crystal & space group & case & functional & remark & result \\
\hline
Fe2 In1 Nb1 & Fm-3m & - & r2SCAN & - & density of states N(E) averaged over approximately E$_F$ ± 0.4 eV 0.362 states/eV per atom \\
S2 Se2 V1 W1 & Pm & neutral vanadium antisite on the tungsten site (site 2 of 2), 24-atom host supercell & SOGGA & - & density of states N(E) averaged over approximately E$_F$ ± 0.4 eV 0.446 states/eV per atom; spin polarization near the Fermi level -11.42 %; total spin moment m$_s$ of the cell 3.16 μB; maximum site-projected spin moment 0.727 μB \\
Ca5GaGe2 & I4/mcm & neutral Ge-on-Ga antisite, 32-atom cell & HISS & doubtful: the average over energy may be far from the value at the Fermi level itself, and can even change the other way & density of states N(E) averaged over approximately E$_F$ ± 0.4 eV 0.417 states/eV per atom \\
ScIrGa & Pnma & Zn substituting for Ga, 1 in 8 & r2SCAN & - & density of states N(E) averaged over approximately E$_F$ ± 0.4 eV 0.513 states/eV per atom \\